Calculations on the (Nb(Hf) + Sr(Hf)) complex in monoclinic HfO2 (charge 0, spin 1/2, about C1 symmetry, nucleus: Hf with 7 O at 2.02 to 2.46 Å, 2.03 Å from the atom with the most spin) with PBEsol on HSE06 geometries (remark: this charge is never the stable one; the isotropic part lacks core polarization) yield an isotropic ¹⁷⁷Hf hyperfine coupling a of -16.3 MHz and an axial ¹⁷⁷Hf hyperfine coupling b (A∥ = a + 2b) of -0.68 MHz.